| Crystal | Symmetry | Method | Formation energy [eV atom⁻¹] |
|---|---|---|---|
| tetragonal DyMn2Si2 | No. 139 | DFT (r2SCAN) | -0.64 |
| cubic IrGe2 | No. 225 | DFT (r2SCAN) | -0.21 |
| hexagonal YRh2Ge | No. 194 | DFT (r2SCAN) | -0.93 |
| trigonal Fr3Bi2Cl9 | No. 164 | r²SCAN+rVV10 | -1.77 |
| ZrTi2Ni3PdAs4 | Pm | DFT (r2SCAN) | -0.79 |
| orthorhombic CrAlGe | No. 22 | DFT (r2SCAN) | 0.00 |
| rhombohedral CsLiAuSb | No. 160 | r²SCAN+rVV10 | -0.57 |
| Na2CuAuBr6 | P1 | r²SCAN+rVV10 | -0.85 |